Calculations on the exchange reaction Zr(C2H5)Cl3(g) + Zn(C2H5)2(g) → Zr(C2H5)2Cl2(g) + Zn(C2H5)Cl(g) with ωB97X-D3(BJ) yield a Zr-C bond length in the first product (bond formed by the reaction) of 2.19 Å, a Mayer bond order of the first product's new zirconium–carbon bond of 0.99, a Hirshfeld charge q(Zr) in the first product of 0.58 e, an interatomic distance R(Zn-Cl) of the newly created bond in the second product of 2.11 Å, a Mayer bond order of the second product's new zinc–chlorine bond of 1.02 and a q_Hirshfeld(Zn) in product 2 of 0.50 e. Calculations on one more I atom on IrAl(110) with Al/Ir termination and 4.9 I per nm² already adsorbed (1.02 nm² cell) with r²SCAN+rVV10//rev-vdW-DF2 (remark: the same calculation in rev-vdW-DF2 missed its lab check on clean surfaces) yield a ΔE_ads (negative for stable adsorption) of -2.35 eV and an adsorption energy difference from the bare surface (positive if weaker) of 0.73 eV. Calculations on TaF5 adsorbed at the bare (-111) face of monoclinic ZrO2 (coverage 0.75 per nm², intact) with r²SCAN+rVV10 yield a net Bader charge of the adsorbate of -0.27 e and an adsorption-induced change in vacuum level, ΔE_vac of 0.74 eV. Calculations on F_1 on Ir(100) with r²SCAN+rVV10 (remark: this method missed its lab check on barriers) yield an Ed (hopping, easiest direction) of 0.285 eV. Calculations on the recoil ejection of Rh from the surface of bare Rh(111) (kick along the outward normal to the Rh atom, which has 9 Rh-Rh bonds to the surface and is outermost, 0.75 nm² cell at 0 K) with r²SCAN (remark: this method missed its lab check on differences between elements' cohesive energies) yield a frozen-geometry removal energy E_rem of neutral Rh of 6.88 eV. Calculations on gaseous ZrI2 (name: zirconium diiodide) with G0W0@ωB97X-D3(BJ)//ωB97X-D3(BJ) (remark: not checked against measurements) yield an electron binding energy of occupied level 7, numbered downward from the highest with degenerate levels taken together of 20.6 eV, an electron binding energy of occupied level 8, numbered downward from the highest with degenerate levels taken together of 36.9 eV and an electron binding energy of occupied level 9, numbered downward from the highest with degenerate levels taken together of 38.1 eV. Calculations on a S_O-Al_Si pair in α-quartz silicon dioxide (charge +3, atom: O with 1 Si at 1.77 Å, 1 S at 1.78 Å and 1 Al at 1.85 Å, 1.5 Å from the defect) with HSE06 ΔSCF on r²SCAN geometries (remark: such values missed their lab check) yield an O 1s core-level shift relative to the perfect crystal of 4.26 eV. With r²SCAN ΔSCF on r²SCAN+rVV10 geometries, we obtain for a C atom (in C5HF6O2; bonded to O and 2 C; one of 2 alike) of reacted hexafluoroacetylacetone (enol) (split into C5HF6O2 (on Zn) and H (on O)) on bare wurtzite ZnO(10-10) (coverage 0.75 per nm²) (remark: its lab check passed, but had no case like this; other products may be lower; less sure, as electrons probably drifted into a level that the hole pulls down) an EB(C 1s) (adsorbate-free surface E_vac = 0, calibrated to one experimental line) of 292.46 eV. Calculations on the etch step (*F)(*PH)GaF2 → the surface without it + GaF3(g) (GaF3 leaving; once the site has reacted with 3 HF) on bare GaP(110) (1.25 nm² cell) with ωB97M-V//r²SCAN+rVV10 (remark: not checked against measurements; it's only for a move to another site; the saddle may be that of another motion) yield an activation barrier of 0.68 eV, a reverse activation energy from the adsorbed products of 0.63 eV and an overall activation energy with desorption included, taken as the largest climb from any state to a later one of 2.10 eV. Calculations on Al(iPr-amd)(CH3)2 adsorbed on Al/Cu-terminated η2-CuAl(001) (axes b < c < a) (iPr-amd: N,N'-diisopropylacetamidinate) with r²SCAN+rVV10//rev-vdW-DF2 (remark: the same calculation in rev-vdW-DF2 missed its lab check on binding energies) yield a harmonic ΔG_ads at 200 °C, 10 Pa of 0.44 eV, a harmonic ΔG_ads at 300 °C, 10 Pa of 0.81 eV and a harmonic ΔG_ads at 400 °C, 10 Pa of 1.17 eV. Calculations on a shorted capacitor of polar (Pca21) Hf0.5Zr0.5O2 (111) between Pt(111) electrodes (6 cation planes thick, ordered alloy, fcc Pt strained to fit the film, abrupt single-domain model, polarization counted from cubic fluorite, with 1 O removed for each outermost cation at its top interface, polarized away from the top interface) with TASK on r²SCAN+rVV10 geometries (remark: not checked against measurements; an electrode reconstructed in the reference capacitor) yield a shift in the top-electrode electron injection barrier, referenced to the stoichiometric interface of -0.96 eV. Calculations on an O atom (bonded to 1 In and 2 Ga; 3.25 Å from the defect) at interstitial H (charge +1; as a hydroxyl; nearest metals Ga at 2.4 Å, In at 2.6 Å, Ga at 2.7 Å, In at 2.7 Å and Ga at 2.8 Å) in amorphous In-Ga oxide (In:Ga = 2:1) with r²SCAN (remark: such values missed their lab check; a learned potential made the glass) yield a C_Q(¹⁷O) of 5.21 MHz and a η (EFG) of 0.20.